Computed values

1. zinc-blende GaAs (space group F-43m), Cu on Ga's site next to interstitial Li, charge -1, C3v symmetry, local vibrational mode: the 2nd highest of 2, 2-fold degenerate: r2SCAN meta-GGA isotope shift of the harmonic wavenumber (⁶Li in place of ⁷Li at the defect's Li) 20.8 cm-1
2. hexagonal La2O3 (space group P-3m1), Al on La's site next to Zr on La's site, charge -1, C1 symmetry, local vibrational mode: the highest of 4 found about its light atoms, mainly a stretch of O-Al: r2SCAN meta-GGA (remark: its lab check passed, but had no case like this) isotope shift of the harmonic wavenumber (¹⁸O in place of ¹⁶O at an O 1.77 Å from the defect's Al) -20.8 cm-1